DFT results

YSc2AlN4 in Cm, +0.75% biaxial strain in the (100) plane | r2SCAN+rVV10 | harmonic average of the effective mass of holes over crystal directions 0.479 m_e
CsInO2 in #194, at p = 4 GPa | WC | harmonic average of the effective mass of holes over crystal directions 0.885 m_e